DFT results

BaAl3Si in I4mm (on the lattice of BaGa3Si) was studied in r2SCAN, where its average Al-site bond length (first coordination sphere) equals 2.648 Å.

Ba2CoZnN in P4/mmm was studied in r2SCAN, where its lowest optical phonon frequency at Γ (imaginary shown as negative) equals 42.00 cm^-1.

Within SevenNet-0 (machine-learned potential), BaSrMgTeO6 in Cm (remark: without LO-TO splitting) is found to have a maximum zone-center phonon frequency (no LO-TO splitting) of 717 cm^-1.

Within HSE06, IrAgTl2Cl6 in P-3m1 is found to have a computed direct band gap of 3.532 eV.

Ca2LaTaO6 in R-3 was studied in r2SCAN, where its length of lattice vector a equals 5.926 Å, its lattice parameter c equals 14.26 Å, its calculated density equals 5.698 g/cm^3, its nearest-neighbor distance averaged over all atoms equals 2.105 Å, its shortest Ca nearest-neighbour distance equals 2.315 Å and its longest Ca bond length in the first coordination shell equals 2.526 Å.

Se2Cl in C2/m was studied in M06-SX, where its computed E_g equals 1.97 eV.

Mg2Y3In in P-3m1 was studied in r2SCAN, where its c-axis resistivity–mean free path product equals 21.40 10⁻¹⁶ Ω m².

In the lab, unstrained AlN (wurtzite, P63mc) shows a band gap of 6.2 eV (300 K, direct). Within GLLB-SC, w-aluminum nitride (-2.4% biaxial strain in the (11-20) plane, other dimensions held) is found to have a computed E_g of 6.97 eV.

Within r2SCAN, Al2In3P2Sb3 in R3m is found to have a formation energy of -0.29 eV atom⁻¹.

Pb2ZrS5Se in P3m1 (on the lattice of ZrSn2S5Se) was studied in HISS, where its computed direct band gap equals 1.119 eV.

Within r2SCAN, Nb6CN5 in Amm2 is found to have a volume per atom of 11.6 Å³/atom.

InTi5 in P-62m was studied in r2SCAN, where its formation energy equals -0.09 eV atom⁻¹.

Within PBEsol, SnCdK2S4 in I-4 (at 0.5 GPa) (remark: without LO-TO splitting) is found to have a maximum zone-center phonon frequency (no LO-TO splitting) of 351 cm^-1.

Within r2SCAN, BaAg4Sb2 in R-3m (on the lattice of SrAg4Sb2) is found to have a N(E) within ~0.2 eV of E_F of 0.124 states/eV per atom.

Within HSE06, Al4PAsSb2 in Amm2 is found to have a formation energy of -0.42 eV atom⁻¹.

Within r2SCAN, SnCdAg2S4 in Pm (+4.5% uniaxial strain along [100]) is found to have a volume per atom of 25.1 Å³/atom.